Formula & System & Theory & Remark & Result \\
\hline
H-covered Si(001)-2×1, strained by +1.5% in its plane & neutral Ge atom on Si's site, 2.44 nm² cell & r2SCAN+rVV10 & this method missed its lab check & energy change on moving the atom from the ninth layer to the top layer 0.10 eV; second-layer (first subsurface layer) segregation energy, referenced to the ninth layer, negative if favourable -0.02 eV; E_seg, 9th → 3rd layer, between dimer rows (negative if favorable) -0.04 eV; segregation energy from the ninth to the third atomic layer (under a dimer row), negative if favourable 0.03 eV; ΔE_seg (L9 → L4, trough site between dimer rows), <0 favourable -0.04 eV; layer-9-to-layer-4 segregation energy, beneath-dimer-row position, negative values favour segregation 0.04 eV \\
H-covered Si(001)-2×1 & neutral Bi atom on Si's site, 2.36 nm² cell & rev-vdW-DF2//r2SCAN+rVV10 & r2SCAN+rVV10 missed its lab check; the dopant has lost some of that site's bonds & segregation energy from the ninth atomic layer to the top atomic layer (negative if favourable) -0.27 eV \\